{"formula": "La2Ir", "sg": "P-3m1, no. 164", "xc": "SCAN", "formation energy per atom [eV per atom]": -0.75}